First-principles data

We ran r2SCAN+rVV10 on CaF$_{2}$(110) deposited on Si$_{3}$Ge(112) [diamond structure (110)] and found that its work of separation is 0.881 J/m², its shortest distance across is 1.78 Å and its interface dipole is -3.29 eV.

When the Ag(001)/Li$_{3}$PO$_{4}$(010) (lithiophosphate type) interface is calculated with r2SCAN+rVV10 (remark: this method failed a lab check: a work of adhesion's change between two substrates), the work of separation is 0.530 J/m², the work of adhesion (at most twice the metal's surface energy) is 0.529 J/m² and the contact angle is 126 degrees.